Computed values

gaseous GaMe3(C2H4), name: (ethylene)trimethylgallium / ωB97X-D3(BJ) / shortest Ga–C bond length (central atom to ligand) 1.982 Å / max. central atom-ligand distance d(Ga-C) 2.718 Å / smallest angle between two Ga–C bonds at the same Ga atom 118 deg / maximum C-Ga-C angle 119 deg / smallest C-Ga-C2H4 angle 94 degrees / largest C-Ga-C2H4 angle 97 degrees
water-solvated [Zn(C₃H₅NO₂S)(H₂O)₂] complex, distorted trigonal bipyramidal, singlet, ligand bound by 1 amine N, 1 carboxyl O and 1 thiol S; ligand, in any protonation state: L-cysteinate / ωB97M-V/SMD//B3LYP-D4 with no outer waters / HOMO level -8.055 eV / orbital energy of the possibly diffuse LUMO 0.464 eV / implicit solvation energy -209.3 kJ/mol / μ 17.08 D
AlN in the amorphous state, reaction Al-N + H2O → Al-OH + H-N of one molecule with one Al-N bond, one representative scissile bond (1.83 Å), attacked Al centre bound to 4 N, leaving-group N bound to 4 Al at 104°, 108° and 114° to the scissile bond / r2SCAN+rVV10 (remark: this method missed its lab check on reaction energies; a learned potential made the glass; other bonds change too; the search is unsure in glasses with a metal; the molecule falls apart with no barrier; the attacked bond doesn't fully break) / ΔG_rxn (25 °C, each gas at 1 bar) 2.47 eV / ΔG_rxn (400 °C, each gas at 1 bar) 3.16 eV / ΔG_rxn (900 °C, each gas at 1 bar) 4.05 eV
amorphous Si₃N₄ film surface with NH₂ and NH site densities of 4.3 and 4.3 nm⁻², respectively, reaction [CHO2]* + MoCl5 → Cl* + [CHO2]MoCl4 at a full inhibitor layer of HCOOH (bound by HCOOH + NH2* → CHO2* + NH3; 4.3 per nm²), less one molecule per cell,, 1.16 nm² surface unit cell / HSE06-D3(BJ)//r2SCAN+rVV10 (remark: not checked against measurements; its edge-sharing tetrahedra may be unusually reactive; one patch of a glass that a learned potential made; the slab has a lower form) / ΔE, separated reactants → adsorbed products -0.28 eV